Calculated properties

crystal	system	functional	remark	result
bare Ru(0001) surface	reaction SiMe3Cl → SiC2H6* + CH3* + Cl* (SiMe3Cl = chlorotrimethylsilane), supercell area 1.01 nm², p_gas = 10 Pa	transition-state theory on rev-vdW-DF2//r2SCAN+rVV10	this method missed its lab check on sticking probabilities; other bonds change too; with estimated vibrations	log10 of the net turnover frequency in s⁻¹ at 150 °C, neglecting competing reactions 0.6; log10 of the net turnover frequency in s⁻¹ at 250 °C, neglecting competing reactions 0.5; log10 of the net turnover frequency in s⁻¹ at 350 °C, neglecting competing reactions 0.5; log10 of the net turnover frequency in s⁻¹ at 450 °C, neglecting competing reactions 0.5
amorphous SiO2 film surface with an areal OH density of 4.1/nm²	reaction O-H* + Hf(NMe2)4 → O-Hf(NMe2)3* + HNMe2 (Hf(NMe2)4 = tetrakis(dimethylamido)hafnium) at a full inhibitor layer of butyl(dimethylamino)dimethylsilane (bound by SiMe2(nBu)(NMe2) + H* → SiC6H15* + C2H7N; 2.1 per nm²), less one molecule per cell,, supercell area 1.45 nm², p_gas = 10 Pa	transition-state theory on rev-vdW-DF2//r2SCAN+rVV10	not checked against measurements; from a constrained structure, not a true saddle; one patch of a glass that a learned potential made; the slab has a lower form; with estimated vibrations	log10 of the net turnover frequency in s⁻¹ at 150 °C, neglecting competing reactions 3.9; log10 of the net turnover frequency in s⁻¹ at 250 °C, neglecting competing reactions 2.4; log10 of the net turnover frequency in s⁻¹ at 350 °C, neglecting competing reactions 1.2
bare Cu(111)	reaction toluidine → C7H8N* + H* (by N-H scission; toluidine = p-toluidine), 0.88 nm² cell, gas at 10 Pa	transition-state theory on rev-vdW-DF2//r2SCAN+rVV10	this method missed its lab check on sticking probabilities; assumes that the H is carried off	log10 of the net turnover frequency in s⁻¹ at 150 °C, neglecting competing reactions -5.2; log10 of the net turnover frequency in s⁻¹ at 250 °C, neglecting competing reactions -4.4; log10 of the net turnover frequency in s⁻¹ at 350 °C, neglecting competing reactions -3.9; log10 of the net turnover frequency in s⁻¹ at 450 °C, neglecting competing reactions -3.4
amorphous Al2O3 film surface with an areal OH density of 7.2/nm²	reaction AlMe3 → AlMe2* + Me* (AlMe3 = trimethylaluminium) at a full inhibitor layer of (dimethylamino)trimethylsilane (bound by SiMe3(NMe2) + H* → SiC3H9* + C2H7N; 2.7 per nm²), less one molecule per cell,, supercell area 1.11 nm², p_gas = 10 Pa	transition-state theory on r2SCAN+rVV10	not checked against measurements; from a constrained structure, not a true saddle; one patch of a glass that a learned potential made; the product can fall back, so it assumes a further step that takes 1 s; the slab has a lower form; with estimated vibrations	log10 of the net turnover frequency in s⁻¹ at 150 °C, neglecting competing reactions -23.2; log10 of the net turnover frequency in s⁻¹ at 250 °C, neglecting competing reactions -19.0; log10 of the net turnover frequency in s⁻¹ at 350 °C, neglecting competing reactions -16.5
amorphous HfO2 film surface with an areal OH density of 6.7/nm²	reaction O-H* + HfCp2Me2 → O-Hf(C5H5)Me2* + CpH (HfCp2Me2 = bis(cyclopentadienyl)dimethylhafnium) at a full inhibitor layer of acetylacetone (enol) (bound by Hacac + OH* → C5H7O2* + H2O; 3.3 per nm²), less one molecule per cell,, supercell area 1.19 nm², p_gas = 10 Pa	transition-state theory on optB88-vdW//r2SCAN+rVV10	not checked against measurements; from a constrained structure, not a true saddle; one patch of a glass that a learned potential made; the final products' energy is unknown; with estimated vibrations	log10 of the net turnover frequency in s⁻¹ at 150 °C, neglecting competing reactions -42.1; log10 of the net turnover frequency in s⁻¹ at 250 °C, neglecting competing reactions -34.6; log10 of the net turnover frequency in s⁻¹ at 350 °C, neglecting competing reactions -29.4
non-crystalline Si3N4 with 4.3 surface NH2 and 4.3 surface NH per square nanometer	reaction [C4H11N]* + MoCl5 → [C4H11N]·MoCl5 at a full inhibitor layer of butylamine (bound by BuNH2 → C4H11N*; 1.7 per nm²), less one molecule per cell,, supercell area 1.16 nm², p_gas = 10 Pa	transition-state theory on optB88-vdW//r2SCAN+rVV10	not checked against measurements; its edge-sharing tetrahedra may be unusually reactive; one patch of a glass that a learned potential made; the slab has a lower form; with estimated vibrations	log10 of the net turnover frequency in s⁻¹ at 250 °C, neglecting competing reactions -7.3; log10 of the net turnover frequency in s⁻¹ at 400 °C, neglecting competing reactions -3.3; log10 of the net turnover frequency in s⁻¹ at 550 °C, neglecting competing reactions -2.9
bare Mo(110) surface	reaction Si(nBu)(OH)3 → Si(nBu)(OH)2* + OH* (Si(nBu)(OH)3 = butyltrihydroxysilane), supercell area 1.12 nm², p_gas = 10 Pa	transition-state theory on optB88-vdW//r2SCAN+rVV10	r2SCAN+rVV10 missed its lab check on sticking probabilities; the product can fall back, so it assumes a further step that takes 1 s	log10 of the net turnover frequency in s⁻¹ at 150 °C, neglecting competing reactions 4.3; log10 of the net turnover frequency in s⁻¹ at 250 °C, neglecting competing reactions 4.3; log10 of the net turnover frequency in s⁻¹ at 350 °C, neglecting competing reactions 2.8; log10 of the net turnover frequency in s⁻¹ at 450 °C, neglecting competing reactions 0.3
amorphous Ta2O5 film surface with an areal OH density of 4.7/nm²	reaction BuPO3H2 → O2P(OH)Bu* + H* (by O-H scission; BuPO3H2 = butylphosphonic acid), supercell area 1.27 nm², p_gas = 10 Pa	transition-state theory on HSE06-D3(BJ)//r2SCAN+rVV10	r2SCAN+rVV10 missed its lab check on sticking probabilities; one patch of a glass that a learned potential made; the product can fall back, so it assumes a further step that takes 1 s; the slab has a lower form; with estimated vibrations	log10 of the net turnover frequency in s⁻¹ at 150 °C, neglecting competing reactions -3.0; log10 of the net turnover frequency in s⁻¹ at 250 °C, neglecting competing reactions -2.3; log10 of the net turnover frequency in s⁻¹ at 350 °C, neglecting competing reactions -1.9; log10 of the net turnover frequency in s⁻¹ at 450 °C, neglecting competing reactions -2.9